Computed values

crystal	case	theory	remark	initial-state ΔBE(Ga 1s) vs. the Ga mean in the defect-free film [eV]	initial-state Ga 1s core-level binding energy shift relative to the same atom in the defect-free structure [eV]
InGaZnO<sub>4</sub> quenched into the amorphous state at 270 K ps⁻¹	Ga atom (bonded to 4 O; 2.92 Å from the defect) at an O vacancy (charge 0; the missing O was bonded to 2 In and 1 Ga; nearest metals In at 1.0 Å, In at 2.2 Å, Ga at 2.9 Å, Ga at 3.4 Å and Zn at 3.7 Å)	r2SCAN meta-GGA	not checked against measurements; a learned potential made the glass; the structure isn't a minimum in HSE06; with the core hole its sign may differ	0.13	-0.18